Simulation summary

When Pt on Si's site near the interface of SiO2 on Si(001) (model 3) (d_int = 3.4 Å (in Si, from interface #1)) is calculated with HISS (remark: one site in one model; one charge is only metastable), the defect level (+1/0) above E_V of silicon is -0.04 eV and the defect level (-1/-2) above E_V of silicon is 1.65 eV. When an O vacancy with added 2 H near the interface of Al-doped HfO2/SiO2 on Si(001) (0.5 Å into the amorphous SiO2 from interface 2, the first interface of SiO2 with HfO2) is calculated with HISS (remark: one site in one model; one charge is only metastable; the passivant doesn't stay bonded at the defect; the same calculation in HSE06 missed its lab check), the defect level (+2/0) above E_V of silicon is -0.27 eV. When a Si vacancy with added H near the interface of Si2N2O on Si(001) (d_int = 3.5 Å (in Si, from interface #1)) is calculated with HSE06 (remark: one site in one model; this method missed its lab check), the defect level (-1/-2) above E_V of silicon is 1.11 eV. When V_Si with 3 H atoms added, near the interface of Si4O5N2 on Si(001) (d_int = 1.0 Å (in Si, from interface #1)) is calculated with r²SCAN (remark: one site in one model; one charge is only metastable; includes a wider rearrangement of the stack; its depth differs with its charge; the same calculation in HSE06 missed its lab check), the defect level (+3/+2) above E_V of silicon is -1.50 eV.